DFT results

a-SiO2 slab with 4.1 surface OH per nm², reaction [C4H10O2Si]H* + RuO4 → [C4H10O2Si]ORuO2(OH)* at a full inhibitor layer of butyltrihydroxysilane (bound by Si(nBu)(OH)3 + H* → SiC4H11O2* + H2O; 2.8 per nm²), less one molecule per cell,, surface cell area 1.45 nm² by rev-vdW-DF2//r2SCAN+rVV10 (remark: not checked against measurements; an unconfirmed saddle; one patch of a glass that a learned potential made; the slab has a lower form) -> transition-state energy relative to the separated reactants 0.60 eV, E_a from the adsorbed state 1.12 eV